Calculations on the (100) surface of Ir3Zn7 (space group C2/m) (13.3 Å film) with r2SCAN yield a specific surface energy of 1.83 J m-2.